Computed values

- trigonal Al1 B1 N3 Y1 (P3m1): r2SCAN+rVV10 computed lowest direct band-gap energy E$_{dir}$ 2.343 eV
- Mg2PI (R3m), on the lattice of Mg2PBr: PBEsol+D3(BJ) computed lowest direct band-gap energy E$_{dir}$ 1.401 eV
- monoclinic ordered Zr$_{0.25}$Ti$_{0.75}$O$_2$ (P2/m), biaxially strained by +1.5% in the (100) plane: PBE computed lowest direct band-gap energy E$_{dir}$ 1.940 eV
- tetragonal Ga1 N3 Y2 (I4/mmm), using the Y$_2$InN$_3$ cell parameters: PBE0@PBE computed lowest direct band-gap energy E$_{dir}$ 2.166 eV